{"formula": "Sr3SSe2", "sg": "P-3m1, No. 164", "case": "neutral native S interstitial (S_i), 24-site supercell, all Δμ = 0 relative to the elemental phases", "xc": "AM05", "remark": "doubtful: it includes the strain energy of another functional's geometry", "formation energy [eV]": 1.2}
{"formula": "TaNiGe", "sg": "Pnma", "case": "(001) surface, 3.6 Å film", "xc": "PBEsol+DMFT", "computed band gap [eV]": 0.0}
{"formula": "La2Pt4Ga3Si", "sg": "C222, No. 21", "case": "substitutional Ge on the Ga site (GeGa) (5-fold site), site fraction 1/9", "xc": "DFT (PBEsol)", "density of states within about 0.4 eV of the Fermi level [states/eV per atom]": 0.538}
{"formula": "Fe3B7O13Cl", "sg": "R3c, No. 161", "xc": "HSE06 hybrid DFT", "computed gap between filled and empty levels [eV]": 3.987, "largest spin moment on one atom [μB]": 3.548}
{"formula": "In4P2AsSb", "sg": "Pm, No. 6", "case": "neutral Sb-on-In antisite (SbIn) (site 7 of 8), supercell of 32 atoms", "xc": "HSE06 hybrid DFT", "computed gap between filled and empty levels [eV]": 0.000, "net spin moment of the cell [μB]": 0.001, "largest spin moment on one atom [μB]": 0.001}
{"formula": "ZrS2", "sg": "R-3m", "case": "sheet, 4 layers", "xc": "r2SCAN+D3(BJ)-ATM", "cleavage energy [J/m2]": 0.3}
{"formula": "SnZrNb2S8", "sg": "P3m1, No. 156", "xc": "rev-vdW-DF2", "density of states within about 0.4 eV of the Fermi level [states/eV per atom]": 0.356}
{"formula": "CuInSi2O6", "sg": "R3, No. 146", "case": "substitutional Ag on the Cu site (AgCu), site fraction 1/4", "xc": "r2SCAN meta-GGA", "computed widest gap near the Fermi level [eV]": 1.141, "computed gap between filled and empty levels [eV]": 0.473}
{"formula": "Pb2Si5Ge3O18", "sg": "Pm, No. 6", "xc": "r2SCAN meta-GGA", "electron effective mass [m_e]": 0.87}
{"formula": "Pd4CuAl3", "sg": "P4/mmm", "case": "(110) surface, 8.6 Å film", "xc": "r2SCAN meta-GGA", "mean distance to the nearest neighbour [Å]": 2.534, "distance between the film's outermost nuclei [Å]": 6.492, "shortest distance between two atoms [Å]": 2.459}
{"formula": "Hf3TaFe4", "sg": "P4/mmm, No. 123", "xc": "DFT (PBEsol)", "density of states within about 0.2 eV of the Fermi level [states/eV per atom]": 0.585, "spin polarisation near the Fermi level [%]": 59.52, "largest spin moment on one atom [μB]": 0.613}
{"formula": "LaAg5", "sg": "P6/mmm", "case": "Pt substituting for Ag (6-fold site), 1 in 30", "xc": "r2SCAN meta-GGA", "remark": "doubtful", "substitution energy [eV]": -1.2}
{"formula": "Mn2VCr3W2O16", "sg": "Imm2, No. 44", "xc": "DFT (PBEsol)", "remark": "not the ground state", "volume [Å³/atom]": 10}
{"formula": "MgMo2Si2", "sg": "P4/mbm, No. 127", "case": "neutral O interstitial (O_i), supercell of 30 atoms", "xc": "LAK", "density of states within about 0.4 eV of the Fermi level [states/eV per atom]": 0.244}
{"formula": "ordered Hg0.5Zn0.5S", "case": "(11-20)-oriented film, ~8 Å thick, indexed on the ordered crystal's axes, outermost S replaced by Te", "xc": "HSE06 hybrid DFT", "computed smallest direct gap [eV]": 2.390}
{"formula": "chalcopyrite-type CuPN2", "case": "substitutional Bi on the P site (BiP), site fraction 1/8", "xc": "r2SCAN meta-GGA", "computed gap between filled and empty levels [eV]": 0.266}
{"formula": "(110)-oriented RhPd4Ni4 surface", "sg": "I4/mmm, No. 139", "case": "d_slab = 11.2 Å", "xc": "r2SCAN+rVV10", "remark": "doubtful", "spin polarisation near the Fermi level [%]": -64.52}
{"formula": "Hf3Co2Ni4Si6", "sg": "C2/m, No. 12", "case": "neutral Si-on-Co antisite (SiCo), 45-site supercell, all Δμ = 0 relative to the elemental phases", "xc": "r2SCAN+rVV10", "remark": "doubtful: it includes the strain energy of another functional's geometry", "formation energy [eV]": 1.6}
{"formula": "(11-20)-oriented WC-type TaN surface", "case": "d_slab = 7.3 Å", "xc": "r2SCAN+rVV10", "work function [eV]": 4.6, "observed": "TaN (phase not stated): work function 4.3 eV (film, approximate, gate metal)"}
{"formula": "(110)-oriented Pd8Si2S surface", "sg": "C2/m, No. 12", "case": "d_slab = 7.6 Å", "xc": "HSE06 hybrid DFT", "remark": "doubtful: it includes the strain energy of another functional's geometry", "surface energy [J/m2]": 1.1}
{"formula": "rock-salt InAs", "sg": "Fm-3m, No. 225", "case": "substitutional Te on the As site (TeAs), site fraction 1/16", "xc": "mBEEF", "remark": "doubtful", "density of states within about 0.4 eV of the Fermi level [states/eV per atom]": 0.541}
{"formula": "(100)-oriented Nb2Ti3C5 surface", "sg": "C2/m, No. 12", "case": "d_slab = 17.8 Å", "xc": "DFT-LDA", "work function [eV]": 4.1}
{"formula": "LiSc2NbO6", "sg": "R3, No. 146", "case": "substitutional W on the Nb site (WNb), site fraction 1/4", "xc": "HSE06 hybrid DFT", "remark": "doubtful: differences from other cells or methods may come from unequal k-meshes, smearings or other settings", "largest spin moment on one atom [μB]": 0.445}
{"formula": "Cd4SnGeO8", "sg": "C2/m", "case": "neutral O vacancy (next to 1 Ge), 28-atom cell, from the pure elements", "xc": "r2SCAN meta-GGA", "formation energy [eV]": 3.2}
{"formula": "LaPdCuGa", "sg": "R3m", "case": "(11-20) surface, 8.7 Å film", "xc": "HSE12s", "computed band gap [eV]": 0.0}
{"formula": "La2PTe", "sg": "R3m, No. 160", "xc": "DFT (PBEsol)", "formation energy [eV/atom]": -1.6}
{"formula": "(101)-oriented Ti3Mo2Zn surface", "sg": "P4/mmm, No. 123", "case": "d_slab = 12.0 Å", "xc": "r2SCAN meta-GGA", "surface energy [J/m2]": 2.4}
{"formula": "LiNbO3-type ZnTiO3", "sg": "R3c, No. 161", "case": "substitutional C on the Zn site (CZn), site fraction 1/8", "xc": "DFT (PBEsol)", "remark": "doubtful: two programs disagree under PBEsol", "computed widest gap near the Fermi level [eV]": 2.544, "observed": "undoped ZnTiO3 (R-3): band gap 3.06 eV"}
{"formula": "TiPt6Ga", "sg": "P4/mmm, No. 123", "case": "neutral He interstitial (He_i), 32-site supercell, all Δμ = 0 relative to the elemental phases", "xc": "r2SCAN+SOC", "remark": "doubtful: it includes the strain energy of another functional's geometry", "formation energy [eV]": 4.0}
{"formula": "(110)-oriented Ag5Zn2Ga4 surface", "sg": "C2/m, No. 12", "case": "d_slab = 9.0 Å", "xc": "r2SCAN meta-GGA", "work function [eV]": 4.2}
{"formula": "CsRb3Sr4Sb4", "sg": "I4mm, No. 107", "xc": "PET-OMAD-S (machine-learned potential)", "formation energy [eV/atom]": -0.8}
{"formula": "MgTe", "case": "(010) film, about 14 Å thick, with Se for the outermost Te", "xc": "DFT (PBEsol)", "mean distance to the nearest neighbour [Å]": 2.672, "height between the outermost atoms [Å]": 11.10, "distance from a replaced site to the nearest atom of the rest of the film [Å]": 2.543}